DFT results

| Formula | System | Method | Remark | Result |
|---|---|---|---|---|
| amorphous Al2O3 with 7.2 OH per nm² | reaction MoF6 → MoF5* + F* at a full inhibitor layer of (dimethylamino)trimethylsilane (bound by SiMe3(NMe2) + H* → SiC3H9* + C2H7N; 2.7 per nm²), 1.11 nm² cell, gas at 10 Pa | transition-state theory on optB88-vdW//r²SCAN+rVV10 | not checked against measurements; one patch of a glass that a learned potential made; the slab has a lower form; with estimated vibrations | log10 of the rate constant of the reaction from the adsorbed state in s⁻¹ (400 °C) -8.1 |
| amorphous Si3N4 with 4.3 NH2 and 4.3 NH per nm² | reaction N-H* + Mo(MeCp)(CO)2(NO) → N-Mo(CO)2(NO)* + MeCpH (Mo(MeCp)(CO)2(NO) = dicarbonyl(methylcyclopentadienyl)(nitrosyl)molybdenum), 1.16 nm² cell, gas at 10 Pa | transition-state theory on ωB97M-V//r²SCAN+rVV10 | r2SCAN+rVV10 missed its lab check on sticking probabilities; its edge-sharing tetrahedra may be unusually reactive; one patch of a glass that a learned potential made; the slab has a lower form; with estimated vibrations | log10 of the rate constant of the reaction from the adsorbed state in s⁻¹ (250 °C) -4.5 |